TaNi4Al3 (P4/mmm) / PET-OMat-S (machine-learned potential) / elastic constant C44 118.5 GPa / Poisson's ratio (Hill) 0.336 / longitudinal sound speed in the polycrystalline material 5.545 km s⁻¹ / speed of sound (shear waves, polycrystal) 2.756 km s⁻¹ / Debye temperature derived from elastic moduli 396.1 K
Ta4VW5 (P4/mmm) / PET-OMat-S (machine-learned potential) / elastic constant C44 53.98 GPa / Poisson's ratio (Hill) 0.378 / longitudinal sound speed in the polycrystalline material 4.359 km s⁻¹ / speed of sound (shear waves, polycrystal) 1.929 km s⁻¹ / Debye temperature derived from elastic moduli 254.0 K
Nb5Mo3 (P4/mmm) / PET-MAD-S 1.6 (machine-learned potential) / elastic constant C44 39.45 GPa / Poisson's ratio (Hill) 0.328 / longitudinal sound speed in the polycrystalline material 4.785 km s⁻¹ / speed of sound (shear waves, polycrystal) 2.422 km s⁻¹ / Debye temperature derived from elastic moduli 312.8 K
V5C3P2 (R-3m) / PET-OMAD-S (machine-learned potential) / elastic constant C44 204.7 GPa / Poisson's ratio (Hill) 0.255 / longitudinal sound speed in the polycrystalline material 8.546 km s⁻¹ / speed of sound (shear waves, polycrystal) 4.899 km s⁻¹ / Debye temperature derived from elastic moduli 743.4 K
Ga3AlBAs5 (R3m) / DFT-PBEsol / elastic constant C44 41.54 GPa / Poisson's ratio (Hill) 0.253 / empirically estimated Vickers hardness 6.841 GPa / longitudinal sound speed in the polycrystalline material 5.266 km s⁻¹ / speed of sound (shear waves, polycrystal) 3.028 km s⁻¹ / Debye temperature derived from elastic moduli 363.5 K
CoNi3Cu3 (I4mm) / MACE-MPA-0 (machine-learned potential) / elastic constant C44 108.1 GPa / Poisson's ratio (Hill) 0.314 / longitudinal sound speed in the polycrystalline material 5.458 km s⁻¹ / speed of sound (shear waves, polycrystal) 2.842 km s⁻¹ / Debye temperature derived from elastic moduli 420.8 K
Na3ClBr2 (P-3m1) / SevenNet-l3i5 (machine-learned potential) / elastic constant C44 11.99 GPa / Poisson's ratio (Hill) 0.271 / longitudinal sound speed in the polycrystalline material 3.538 km s⁻¹ / speed of sound (shear waves, polycrystal) 1.982 km s⁻¹ / Debye temperature derived from elastic moduli 221.7 K
UFe2Si2 (I4/mmm) / PET-OMat-S (machine-learned potential) / elastic constant C44 99.01 GPa / Poisson's ratio (Hill) 0.288
Cu2CoPbSe4 (I-42m) / PET-OMat-S (machine-learned potential) / elastic constant C44 16.37 GPa / Poisson's ratio (Hill) 0.394 / longitudinal sound speed in the polycrystalline material 3.386 km s⁻¹ / speed of sound (shear waves, polycrystal) 1.414 km s⁻¹ / Debye temperature derived from elastic moduli 166.0 K
MoReIrGe (F-43m) / DFT (LDA) / elastic constant C44 25.52 GPa / Poisson's ratio (Hill) 0.480
VCo5Al2 (R-3m) / MACE-MPA-0 (machine-learned potential) / elastic constant C44 59.32 GPa / Poisson's ratio (Hill) 0.352 / longitudinal sound speed in the polycrystalline material 6.454 km s⁻¹ / speed of sound (shear waves, polycrystal) 3.081 km s⁻¹ / Debye temperature derived from elastic moduli 455.4 K
Hf3ZrCu4 (P4/mmm) / MACE-MPA-0 (machine-learned potential) / elastic constant C44 61.99 GPa / Poisson's ratio (Hill) 0.339 / longitudinal sound speed in the polycrystalline material 3.993 km s⁻¹ / speed of sound (shear waves, polycrystal) 1.969 km s⁻¹ / Debye temperature derived from elastic moduli 255.8 K